Calculated properties

| formula | space group | system | method | remark | result |
|---|---|---|---|---|---|
| B3 aluminum arsenide | - | vanadium-on-aluminum substitution, total magnetization (μB): 2 for q = 0, 3 for q = -1 | DD-r2SCAN | from an extrapolated curve; such barriers missed their lab check, and real ones can be far lower | classical electron-capture energy barrier from the crossing of the configuration-coordinate curves, initial charge 0 0.21 eV |
| amorphous InGaZnO₄ surface with 6.9 OH groups per nm² | - | band of the bend of OH bonded to In and Zr (the higher in wavenumber of 2 such; one mode per cell) at the reacting site before the step O-ZrCl3* + H2O → O-ZrCl2(OH)* + HCl (earlier: ZrCl4 binds at O-H and loses Cl as HCl), lateral cell size 1.2 nm² | DFT (PBEsol) | such values missed their lab check in r2SCAN+rVV10; one small patch, and a learned potential made the glass; other bonds also changed, which the equation doesn't show | band position (harmonic approximation) 1256 1/cm |
| SiH2(NHtBu)2 adsorbed on bare hexagonal La2O3(0001) | - | molecular adsorbate, areal density 0.83 nm⁻² | HSE06-D3//r2SCAN+rVV10 | not checked against measurements | electronic adsorption energy ΔE_ads, exothermic negative -2.29 eV |
| monoclinic zirconia | P2₁/c | Ti_Zr-Oᵢ complex, charge -1, spin 1/2, about C1 symmetry, nucleus: Zr with 8 O at 2.07 to 2.36 Å, 2.2 Å from the atom with the most spin | r2SCAN on HSE06 geometries | this charge is never the stable one | quadrupolar coupling constant of ⁹¹Zr 17.7 MHz; ∫(ρ↑ − ρ↓) dV over the atom's Voronoi cell -0.013 electrons |
| Zn₂SnO₄ (P₄₁₂₂) doped with 3.1×10^21 cm^-3 Ti on Zn sites (12.5% substitution) | - | periodic neutral impurity centers, 6 O in the first coordination shell, pristine r2SCAN lattice vectors, non-SOC calculation | HSE06 on r2SCAN geometries | not checked against measurements | Fermi level position above the CBM (pristine host, same electron density, compensating jellium) 2.056 eV |
| adsorbate-free β-Ga₂O₃(010) | - | F atom (in F5W; bonded to W; F-W 1.87 Å; one of 2 alike) of reacted WF6 (split into F5W (on Ga and O) and F (on Ga)), surface concentration Γ = 0.73 nm⁻² | r2SCAN+rVV10 | the surface is metastable, as it has a lower form; other products may be lower | height along the surface normal, measured from the adsorbate-free slab's topmost heavy atom 1.7 Å |
| shorted Hf₀.₅Zr₀.₅O₂-based FeCAP (Pca21 phase, (111) orientation) with Rh(111) electrodes | - | 6 cation planes thick, ordered alloy, fcc Rh strained to fit the film, abrupt single-domain model, polarization counted from cubic fluorite, with 1/2 O removed and 1/2 N added for each outermost cation at its top interface, polarized toward the top interface | PBEsol on r2SCAN+rVV10 geometries | not checked against measurements | change in electron barrier height at the top interface relative to the stoichiometric interface -0.38 eV |
| amorphous In2O3 | - | In atom (with a share of the trapped electrons; neighbours O at 2.16, 2.18, 2.21, 2.32 and 2.43 Å; nearest metal In at 2.83 Å; 2.75 Å from the defect) at interstitial H (charge -1; as a hydroxyl; nearest metals In at 2.5 Å, In at 2.6 Å, In at 2.8 Å, In at 2.8 Å and In at 3.0 Å) | DFT (r2SCAN) | a learned potential made the glass; it may ionize in a larger cell; metals trap two of the electrons, and in HSE06 such forms are almost never as stable as charge +1; includes a lasting rearrangement of the glass | Δn_s in the atomic sphere relative to the same atom without the defect 0.06 |
| reaction ZrBr₄* + SiH₃* → ZrBr₃* + SiH₃Br* on Si-terminated ZrSi₂(021) (axes c < a < b) | - | - | r2SCAN+rVV10//rev-vdW-DF2 | this method puts whole depositions too far uphill | reaction energy for separately adsorbed reactants and products 0.88 eV |
| CH₃OH* → CH₂OH* + H* step on the (101̄5) facet of Ru precovered with 0.6 p-cymene per nm² | - | 1.69 nm² cell, cymene: p-cymene | harmonic transition-state theory on rev-vdW-DF2 | this method missed its lab check on clean surfaces' barriers; the search may have missed a lower arrangement of the layer | base-10 logarithm of the forward reaction rate constant in s⁻¹ at 200 °C 9.7; base-10 logarithm of the forward reaction rate constant in s⁻¹ at 300 °C 10.1; base-10 logarithm of the forward reaction rate constant in s⁻¹ at 400 °C 10.4; log10 k_b (s⁻¹ per site, unit coverages) at 300 °C 4.4 |
| amorphous In-Zn oxide (In:Zn = 1:2) | - | Zn atom (bonded to 4 O; 2.77 Å from the defect) at an O vacancy (charge +2; the missing O was bonded to 3 Zn; nearest metals Zn at 2.1 Å, Zn at 2.2 Å, Zn at 2.8 Å, Zn at 2.8 Å and Zn at 3.2 Å) | HSE06 on r2SCAN geometries | such values missed their lab check; a learned potential made the glass | zinc-67 quadrupolar coupling C_Q 28.7 MHz |
| isolated W adatom on 2 ML of pseudomorphic Pt on Ir(111) | - | - | r2SCAN+rVV10 | the added element's arrangement is assumed | d_min(adatom–Pt) at the lowest-energy adsorption site 2.32 Å; perpendicular height over the clean surface's highest atom, in the most favorable site 1.70 Å; atoms-in-molecules (AIM) charge at the lowest-energy site 1.08 e; magnitude of the Hirshfeld atomic spin population N↑ − N↓ of the adatom at the minimum-energy site 0.00 μ_B |
| Hf_Ni defect 1.6 Å beneath the Ni/Si-terminated (010) surface of NiSi | - | b < a < c setting, Hf relaxes off-site | BEEF-vdW on rescaled rev-vdW-DF2 geometries | the same calculation in rev-vdW-DF2 missed its lab check on pure metals; metastable, as a structure with a displaced host atom lies lower | substitution energy of Hf for Ni relative to solid Hf and ferromagnetic bulk Ni 0.57 eV; ΔE_seg (this site minus the equivalent site at 5.0 Å depth) -1.50 eV |
| reaction Si2H6* → 2 SiH3* on Si-terminated IrSi(011) (axes b < a < c) precovered with 5.1 F per nm² | - | simulation cell of 1.57 nm² in the surface plane | harmonic transition-state theory on r2SCAN+rVV10//rev-vdW-DF2 | the same calculation in rev-vdW-DF2 missed its lab check on clean surfaces' barriers; an adsorbed state may be short-lived; it may split as it lands; only an estimate, as no saddle converged; further bonds break past the saddle | base-10 logarithm of the forward reaction rate constant in s⁻¹ at 200 °C 6.0; base-10 logarithm of the forward reaction rate constant in s⁻¹ at 300 °C 7.2; base-10 logarithm of the forward reaction rate constant in s⁻¹ at 400 °C 8.0 |
| an extra S atom in amorphous WSi2 | - | in one cell, at the highest saddle of the easiest endless path, with nearby atoms Si 2.11, Si 2.12, Si 2.34, W 2.72 Å away, without zero-point energy | DFT (r2SCAN) | not checked against measurements; a most stable site has a host atom moved to another place, and a lower one may have been missed; for H in metallic glasses such barriers are mostly above the measured ones; a learned potential made the glass | diffusivity activation energy (E_a) 3.57 eV |
| gaseous Se(SiMe3) | - | name: (trimethylsilyl)selenium | binary-encounter-Bethe (BEB) theory on G0W0 levels//ωB97X-D3(BJ) | not checked against measurements | electron energy at the peak of the ionisation cross section 64 eV |